SrSnO2 (Pmmn) by HSE06 => theoretical least direct gap 1.89 eV, theoretical band gap with spin-orbit coupling 1.79 eV
Li2SiO3 (Cmc21) by HSE06 => theoretical least direct gap 7.50 eV
La10Zn6O21 (Fmm2) by r²SCAN+U => theoretical least direct gap 1.41 eV
PbLaRhTiO6 (R3) by HSE06 => theoretical least direct gap 2.82 eV
α-Cs2MoO4 (Pnma) by HSE06 => theoretical least direct gap 6.18 eV
YAl3C3 (R3m) by HSE06 => theoretical least direct gap 1.87 eV, theoretical band gap with spin-orbit coupling 0.98 eV
Os2SiS3 (P-1) by HSE06 => theoretical least direct gap 0.70 eV, theoretical band gap with spin-orbit coupling 0.43 eV
RaHfTe3 (Pnma) by HSE06 => theoretical least direct gap 0.53 eV